Calculated properties

| formula | space group | system | functional | remark | result |
|---|---|---|---|---|---|
| 4H-zinc sulfide | P6₃mc | +1% biaxial strain parallel to (0001) | PET-OMat-S+D3(BJ) (machine-learned potential) | - | strain energy Es 1.823 meV/atom; mean in-plane normal stress in the tension-positive convention 1.492 GPa |
| MoSeTe | P6̄m2 | +1% biaxial strain parallel to (0001) | rev-vdW-DF2 | - | strain energy Es 2.375 meV/atom; mean in-plane normal stress in the tension-positive convention 1.736 GPa |
| Au₂In₃Sn | R3m | +0.5% [11̄00] uniaxial strain | PET-OMAD-S (machine-learned potential) | - | strain energy Es 0.053 meV/atom; uniaxial stress σ (positive in tension) 0.158 GPa |
| Ni3Pb2S2 | R-3m | +3% biaxial strain in the (0001) plane, other dimensions held | DFT (r2SCAN) | - | strain energy Es 12.74 meV/atom; mean in-plane normal stress in the tension-positive convention 3.769 GPa |
| TiCrCo₂Sb₂ | R3m | +1.5% [112̄0] uniaxial strain | SevenNet-0 (machine-learned potential) | - | strain energy Es 1.072 meV/atom; uniaxial stress σ (positive in tension) 1.397 GPa |
| HfO2 | Pca21 | +1.5% biaxial strain in the (001) plane, other dimensions held | PET-OMAD-S (machine-learned potential) | - | strain energy Es 7.896 meV/atom; mean in-plane normal stress in the tension-positive convention 7.371 GPa |
| In6TeSe2S3 | Cm | -3.6% uniaxial strain along [100] | r2SCAN+D3(BJ) | doubtful: it includes the strain energy of another functional's geometry | strain energy Es 6.144 meV/atom |
| Pb₃SSe₂ | C2/m | +1.2% biaxial strain parallel to (001) | DFT (LDA) | - | strain energy Es 2.000 meV/atom; mean in-plane normal stress in the tension-positive convention 1.010 GPa |
| R8 germanium | - | +2.4% biaxial strain in (0001), no Poisson relaxation | GFN1-xTB (tight binding) | - | strain energy Es 11.15 meV/atom; mean in-plane normal stress in the tension-positive convention 3.087 GPa |
| MoS₂ (molybdenum disulfide) | - | ultrathin sheet, uniaxial ε = +3% along the shortest lattice translation | revPBE | - | strain energy Es 8.940 meV/atom; σ2D (uniaxial, tensile positive) 3.179 N/m |
| ordered W₀.₅Mo₀.₅S₂ | - | ultrathin sheet, in-plane uniaxial ε = +1.5%, ⊥ shortest lattice translation | PET-MAD-S 1.6 (machine-learned potential) | - | strain energy Es 2.654 meV/atom; σ2D (uniaxial, tensile positive) 1.904 N/m |
| chalcopyrite-type NaPN₂ | - | -0.8% biaxial strain parallel to (001) | PET-OMAD-S (machine-learned potential) | - | strain energy Es 0.954 meV/atom; mean in-plane normal stress in the tension-positive convention -1.757 GPa |
| cubic potassium niobate | - | -2.4% strain along [111], no Poisson relaxation | MACE-MPA-0 (machine-learned potential) | - | strain energy Es 6.718 meV/atom; uniaxial stress σ (positive in tension) -6.816 GPa |
| MgZn4O5 | P3m1 | +1% biaxial strain in the (0001) plane | MACE-MPA-0 (machine-learned potential) | - | strain energy Es 1.591 meV/atom; mean in-plane normal stress in the tension-positive convention 2.032 GPa |
| WMoGeSi₃ | Amm2 | +1% [100] uniaxial strain | DFT-PBE | - | strain energy Es 1.671 meV/atom; uniaxial stress σ (positive in tension) 3.902 GPa |
| LiMoP₂O₈ | P2₁/c | -4.5% strain along [100], no Poisson relaxation | CHGNet 0.3.0 (machine-learned potential) | - | strain energy Es 8.042 meV/atom; uniaxial stress σ (positive in tension) -3.957 GPa |
| Ge5Si | Imm2 | -0.5% biaxial strain in the (001) plane | Tersoff (force field) | - | strain energy Es 0.540 meV/atom; mean in-plane normal stress in the tension-positive convention -0.784 GPa |
| AgCu₄NiSn₂ | Pm | +0.8% biaxial strain parallel to (010) | MACE-MPA-0 (machine-learned potential) | - | strain energy Es 0.784 meV/atom; mean in-plane normal stress in the tension-positive convention 1.027 GPa |
| TiPtSi | Pnma | -4.5% biaxial strain in (001), no Poisson relaxation | DFT-PBEsol | - | strain energy Es 95.02 meV/atom; mean in-plane normal stress in the tension-positive convention -26.11 GPa |
| layered lithium cobalt oxide | - | -1.5% biaxial strain in (112̄0), no Poisson relaxation | DFT-PBEsol | - | strain energy Es 4.808 meV/atom; mean in-plane normal stress in the tension-positive convention -6.039 GPa |
| gray As | R-3m | -2.4% uniaxial strain along [1-100] | DFT (LDA) | - | strain energy Es 4.144 meV/atom; uniaxial stress σ (positive in tension) -2.777 GPa |
| GeSe (germanium selenide) | - | ultrathin sheet, under an in-plane biaxial strain of -3% | DFT-PBEsol | - | strain energy Es 18.15 meV/atom; average in-plane stress (tensile positive) -2.673 N/m |
| MnFeCo2Ni4 | Pmm2 | -0.5% biaxial strain in the (010) plane | MEAM (force field) | - | strain energy Es 0.393 meV/atom; mean in-plane normal stress in the tension-positive convention -1.129 GPa |
| BiSbSe₃ | - | ultrathin sheet, uniaxial ε = -2% along the shortest lattice translation | PET-OMAD-S (machine-learned potential) | - | strain energy Es 1.698 meV/atom; σ2D (uniaxial, tensile positive) -0.985 N/m |